First-principles data

* stibnite (antimony trisulfide), 2D form, 2-layer slab: r2SCAN+D3(BJ) IP 5.61 eV
* Mn2FeGe in Ama2, (100) surface, 4.2 Å film: LDA (remark: doubtful: it includes the strain energy of another functional's geometry) surface energy σ 2.28 J/m²
* Al2InGa3As6 in P31m, #157: PBEsol calculated energy gap 0.42 eV
* ZnPb in Pm-3m, #221, (110) facet, t_film = 12.9 Å: WC surface energy σ 0.62 J/m²